Calculated properties

## bare W(110) surface, band of the W-O stretch of O bonded to Mo and W (mixed with the Mo-O stretch of O bonded to Mo and W; one mode per cell) at the reacting site after the step MoO2Cl2 → MoO2Cl* + Cl*, 1.1 nm² per periodic cell
PBEsol results
remark: such values missed their lab check in r2SCAN+rVV10; the product may have lower forms
harmonic wavenumber: 484 cm-1

## SiO2(101)-supported Au_6 (α-cristobalite phase, 2.4 –OSiMe3 and 2.4 –OH per nm² of surface), most stable horizontal arrangement
r2SCAN+rVV10 results
remark: may include a change of the surface itself; an atom lies within the surface; the flat form may be barely stable, or a saddle; the flat form isn't level
shortest Au-Au distance within the cluster: 2.57 Å
shortest distance to a surface H atom: 2.39 Å
net Bader charge on the cluster: -0.02 e
net Hirshfeld spin moment on the cluster: 0.0 μB
adhesion energy against the free cluster frozen in this shape (positive if bound): 1.54 eV

## bare tetragonal SrTiO3(001), SrO-ended, ordered monolayer of the carboxylic acid C7H6O2 (R-COOH → RCOO* + H*, R = phenyl, H* on a surface anion)
BEEF-vdW on rev-vdW-DF2 geometries results
remark: this kind of calculation missed its lab check
packing density with the lowest energy per molecule (out of 2.2, 3.3 and 4.95): 2.20 molecules/nm²

## amorphous In-Zn-O with In:Zn = 2:1, Zn atom (neighbours O at 1.91, 1.97, 2.04 and 2.06 Å; nearest metal Zn at 2.89 Å; 3.25 Å from the defect) at interstitial H (charge +1; as a hydroxyl; nearest metals Zn at 2.4 Å, In at 2.6 Å, In at 2.8 Å, In at 2.9 Å and In at 3.0 Å)
r2SCAN ΔSCF results
remark: not checked against measurements; a learned potential made the glass; the structure isn't a minimum in HSE06; without the cell's charged background, about 0.2 eV higher per unit of positive charge
core-level Zn 2p binding-energy shift (relative to its element's mean in the defect-free film): 0.55 eV

## [Cu(HO2)(H2O)5]²⁺(aq), octahedral, triplet, ligand bound by 1 OH, protonated at coordinated O; ligand, in any protonation state: peroxide
B3LYP-D4/C-PCM with no outer waters results
remark: a ligand is largely a radical, so the oxidation state is only formal
highest harmonic wavenumber: 3833 cm-1

## As replacing Si at the coincidence-site interface joining the (001) face of B20 CoSi to the (0001) face of Ti, 1 solute per 1.15 nm², 6:15 surface unit cell match, twist angle 0°, Ti strain 3.4% and -0.5%
r²SCAN results
remark: this method missed its lab check; an idealized interface, with no sites tried inside the Ti; the partner has distorted; r2SCAN probably overstates its magnetism; a lower structure may exist; a lower, rearranged form isn't counted; may not be fully relaxed; the host has moments that may be an artifact; the interface was relaxed in a higher electronic state; the conductor would break within itself first
Rice-Wang change in the work of separation per solute atom (negative if embrittling) (solute on the Ti fracture surface): -0.76 eV
change in the work of separation per area (solute on the Ti fracture surface): -0.11 J/m²

## a-In–Ga–Zn–O with cation ratio In:Ga:Zn = 1:2:1, In atom (bonded to 4 O; to 6 O without the defect; 3.44 Å from the defect) at an O vacancy (charge +2; the missing O was bonded to 1 In and 2 Ga; nearest metals Ga at 2.1 Å, Ga at 2.3 Å, In at 3.2 Å, In at 3.4 Å and Ga at 3.5 Å)
LAK on r2SCAN geometries results
remark: such values missed their lab check, which had only other elements; a learned potential made the glass; the structure isn't a minimum in HSE06; includes a lasting rearrangement of the glass
quadrupole coupling C_Q of ¹¹⁵In: -232 MHz

## alpha-Al2O3 (R-3c), Y on Al's site next to Y on Al's site, charge +1, spin 1/2, about C1 symmetry, nucleus: Y with 8 O at 2.07 to 3.00 Å, part of the defect, 4.12 Å from the atom with the most spin
DD-PBE0 on HSE06 geometries results
net spin on the atom (in its Voronoi cell): 0.009 electrons

## amorphous In-Ga oxide (In:Ga = 1:1), O atom (bonded to 2 In and 1 Ga at 1.86 to 2.16 Å), defect-free, quenched sample 8
HSE06 on r2SCAN geometries results
remark: such values missed their lab check; a learned potential made the glass
quadrupole coupling C_Q of ¹⁷O: 4.74 MHz

## gaseous GeCl2(NH2)2, name: diaminodichlorogermane
binary-encounter-Bethe (BEB) theory on G0W0 levels//ωB97X-D3(BJ) results
remark: not checked against measurements
electron energy at the peak of the ionization cross section: 71 eV

## amorphous Na2Si2O5, one triplet O2 molecule, at one cell's bottleneck, centred 0.59 Å from the nearest atom of the undisturbed glass, closest contact O to O 2.21 Å
rev-vdW-DF2 on r2SCAN+rVV10 geometries results
remark: not checked against measurements; a learned potential made the glass; bonds of the glass change; the search can miss sites where the gas takes an electron or reacts; a lower path may be missing
barrier to permeation (highest point of the easiest path through the glass, relative to the free gas): 1.33 eV
barrier to diffusion (highest point of the easiest path through the glass, relative to the lowest site): 1.12 eV

## Br-covered Ag(111) at a coverage of 10.4 Br atoms/nm², starting from the clean surface, 0.86 nm² slab cell
RPBE//r2SCAN+rVV10 results
remark: a rebuilt layer, which a real surface needn't reach; r2SCAN+rVV10 missed its lab check on level shifts
work function: 5.89 eV
change in work function from the unmodified surface: 1.63 eV